Task: estimate the r2SCAN result for a sheet of PtSnNb2S8 (space group Pm) (2 layers).
Answer: vacuum work function 5.94 eV

Q: What does PBEsol give for Ga$_6$N$_5$P (space group R3, #146)?
A: The strong-absorption edge at α = 10 × 10⁴ cm⁻¹ is 3.251 eV, the reflectance (589 nm) is 22.80 %, the 589 nm refractive index is 2.816, the k (589 nm) is 0.168, the 193 nm refractive index is 2.658 and the k (193 nm) is 1.720.

Task: estimate the PBEsol result for a neutral O interstitial in BaAu2O2 (space group I41/amd) (30-atom cell).
Answer: computed widest band gap in the vicinity of the Fermi level 0.493 eV and computed energy gap between occupied and unoccupied states 0.493 eV

Task: estimate the HSE06 result for In substituting for Ga (next to 2 N) in Ga$_3$NAs$_2$ (space group C222$_1$, #20) (sublattice concentration 1/12).
Answer: substitutional energy 0.50 eV

Task: estimate the LDA result for a (100)-oriented surface of Sr$_2$Pd$_2$Ag (space group P4/mbm, #127) (d$_{slab}$ = 14.8 Å).
Answer: vacuum work function 2.65 eV

Task: estimate the PBEsol result for a neutral Y-on-Sb antisite in YPd4Sb2 (space group P42/mnm) (28-atom cell, from the pure elements).
Answer: formation energy 0.60 eV

Q: What does HSE06 give for a (101)-oriented surface of ZrW$_4$Mo$_5$ (space group P4/mmm, #123) (d$_{slab}$ = 12.4 Å)?
A: The electronic density of states near the Fermi level (within about 0.2 eV) is 0.527 states/eV per atom.

Task: estimate the r2SCAN result for La substituting for Y in YHfCo$_4$ (space group F$\bar{4}$3m, #216) (sublattice concentration 1/4) (remark: doubtful: two programs disagree under PBEsol).
Answer: lattice parameter along the a axis 7.038 Å, average distance from the dopant site to its 16 nearest neighbors 2.985 Å and change in average atomic volume 0.956 %

Task: estimate the r2SCAN result for a (10$\bar{1}$1)-oriented surface of Au$_4$Zn (space group R$\bar{3}$m, #166) (d$_{slab}$ = 10.0 Å).
Answer: E$_{surf}$ 0.89 J/m^2

Task: estimate the r2SCAN result for Nb$_{24}$Te$_7$Br (space group Cmmm, #65) (distant dopant pair).
Answer: electronic density of states near the Fermi level (within about 0.4 eV) 0.539 states/eV per atom

Task: estimate the PBEsol result for CuAlSeTe (space group Cc, #9).
Answer: m$_h$* (harmonic average over directions) 0.260 m_0, Hill shear modulus 27.25 GPa, Young's modulus E in the Hill approximation 71.64 GPa, Voigt-Reuss-Hill Poisson ratio ν$_{VRH}$ 0.315, longitudinal sound velocity v$_l$ (polycrystalline) 4.426 km/s and polycrystalline shear wave velocity 2.302 km/s

Q: What does HISS+SOC give for a (010)-oriented surface of Pb$_3$SnSe$_4$ (space group C2/m, #12) (d$_{slab}$ = 6.4 Å)?
A: The computed E$_g$ is 0.00 eV.

Task: estimate the r²SCAN+D3(BJ) result for a sheet of PH4I (space group P4/nmm) (2 layers).
Answer: cleavage energy 0.86 J/m^2

Q: What does r2SCAN give for a neutral In vacancy (next to 2 Co and 8 In) in CoIn$_8$ (space group P31m, #157) (simulation box of 27 atoms)?
A: The mean outward relaxation of the nearest neighbours around the defect is -0.192 Å and the maximum host-atom displacement Δr$_{max}$ is 0.890 Å.

Task: estimate the HSE06 result for ZrIr$_2$In (space group I4/mmm, #139).
Answer: computed E$_g$ 0.00 eV

Task: estimate the HSE06 result for a neutral H interstitial in Sc$_4$In$_3$N$_7$ (space group Imm2, #44) (28 atoms per supercell, pure elements as reference) (remark: doubtful: it includes the strain energy of another functional's geometry).
Answer: formation energy 1.84 eV